Task: estimate the DFT (r2SCAN) result for a neutral Se vacancy in TaMoS3Se [R3m] (24-atom cell, from the pure elements) (remark: doubtful: it includes the strain energy of another functional's geometry).
Answer: E_form 2.96 eV

Task: estimate the hybrid DFT (HSE06) result for Va_Ni⁰ in V₂NiAu [P4/mmm, #123] (32-atom supercell, referenced to the pure elements) (remark: doubtful: it includes the strain energy of another functional's geometry).
Answer: E_form 1.97 eV

Q: What does r²SCAN+SOC give for Vac_Pd⁰ (next to 10 Pd and 2 Y) in YPd₇ [Fm-3m, #225] (supercell of 32 atoms, under palladium-rich conditions) (remark: doubtful: it includes the strain energy of another functional's geometry)?
A: The E_form is 1.20 eV.

Task: estimate the DFT-PBEsol result for Vac_Nb⁰ (next to 5 Nb and 3 Ta) in Ta₂Nb₅ [C2/m, #12] (supercell of 28 atoms, under niobium-rich conditions).
Answer: E_form 3.03 eV

Task: estimate the r²SCAN+SOC result for Vac_Zn⁰ in Nb₂Zn₃Ga [R-3m, #166] (24-atom supercell, referenced to the pure elements).
Answer: E_form 1.82 eV

Task: estimate the DFT (r2SCAN) result for As_Sb⁰ (site 2 of 2) in Ga₇PAs₄Sb₂ [C2, #5] (28-atom supercell, referenced to the pure elements).
Answer: E_form -0.59 eV

Task: estimate the optPBE-vdW result for a neutral S vacancy in Pd3NiS4 [P42/m] (32-atom cell, from the pure elements) (remark: doubtful: it includes the strain energy of another functional's geometry).
Answer: E_form 2.72 eV

Task: estimate the DFT (r2SCAN) result for Vac_Zn⁰ in Sc₃ZnO [Pm-3m, #221] (40-atom supercell, referenced to the pure elements).
Answer: E_form 4.11 eV

Task: estimate the r²SCAN+D3(BJ) result for Vac_Nb⁰ in Nb₂CuZn₃ [P6₃/mmc, #194] (36-atom supercell, referenced to the pure elements).
Answer: E_form 2.59 eV

Q: What does PET-OMat-S (machine-learned potential) give for Nᵢ⁰ in Ta₂VPd₉ [P4/mmm, #123] (24-atom supercell, referenced to the pure elements) (remark: not the ground state)?
A: The E_form is 0.39 eV.

Q: What does DFT-PBEsol give for a neutral Ba interstitial in BaRhBiO6 [P312] (27-atom cell, from the pure elements)?
A: The E_form is -4.24 eV.

Task: estimate the SevenNet-l3i5 (machine-learned potential) result for Vac_Pt⁰ in CaPdPtGe₂ [I-4m2, #119] (25-atom supercell, referenced to the pure elements).
Answer: E_form 1.30 eV

Q: What does DFT (r2SCAN) give for a neutral O interstitial in RbNaTeBr6 [P312] (27-atom cell, from the pure elements)?
A: The E_form is 0.16 eV.

Task: estimate the AM05 result for a neutral Te vacancy (site 2 of 7) in Cd2Hg3Zn2Te7 [Cm] (42-atom cell, from the pure elements) (remark: doubtful: it includes the strain energy of another functional's geometry).
Answer: E_form 2.41 eV

Q: What does hybrid DFT (HSE06) give for a neutral N interstitial in Ti8N3O [C2/m] (36-atom cell, from the pure elements) (remark: doubtful: it includes the strain energy of another functional's geometry)?
A: The E_form is -3.31 eV.

Q: What does mBEEF give for a neutral P-on-Ga antisite (site 1 of 4) in GaAlP2 [C2] (32-atom cell, from the pure elements) (remark: doubtful: it includes the strain energy of another functional's geometry)?
A: The E_form is 3.33 eV.